Simulation summary

Na2PdP (space group Cmcm) | r2SCAN meta-GGA | electronic density of states at the Fermi level N(EF): 0.51 per eV per atom